Compound  Space group  Case  Method  Remark  Result
NaAlTe2  P-3m1  -  DFT (LDA)  -  C13 19.48 GPa; C33 62.91 GPa; C44 18.94 GPa; Poisson's ratio νH in the Hill approximation 0.264; longitudinal acoustic velocity (polycrystalline average) 3.812 km/s; aggregate shear-wave velocity VS 2.160 km/s
Cu8In2Sb  No. 12  -  SevenNet-0 (machine-learned potential)  doubtful  bulk modulus K 100 GPa
TiNb3Se8  No. 164  -  rMS-RPBEl  doubtful: it includes the strain energy of another functional's geometry  heat of formation -0.81 eV per atom
RbLiPtF6  No. 162  -  AM05  -  heat of formation -1.66 eV per atom
ordered ZnSi0.75Ge0.25O3  No. 2  at a pressure of 7.5 GPa  DFT-HSE06  -  lattice constant a 4.815 Å; lattice constant b 4.916 Å; lattice parameter c 6.999 Å; mass density 6.117 g cm⁻³; mean nearest-neighbor separation 1.820 Å; shortest O–X distance (X in the first shell) 1.748 Å
LaInS2  No. 166  at a pressure of 1.5 GPa  DFT-HSE06  -  calculated band gap 1.96 eV
Hf2Ge2TiO10  R3m  -  CHGNet 0.3.0 (machine-learned potential)  -  mean atomic volume 10.1 Å³/atom
RbAg3I6  Cmmm  at 1.5 GPa  DFT (LDA)  -  DOS near EF (about ±0.2 eV) 0.542 states/eV per atom
W2Co3Cu  R-3m  -  DFT-PBEsol  -  mean atomic volume 11.8 Å³/atom
YZrNO2  No. 24  -  DFT-PBEsol  without LO-TO splitting  ω_max(Γ) 821 cm-1
Rb2CaMgSb2  No. 115  uniaxially strained by +0.5% along [001]  DFT-PBEsol  -  mean atomic volume 36.4 Å³/atom
Pd6AlSb  Cmmm  -  DFT-r2SCAN  -  mean atomic volume 15.3 Å³/atom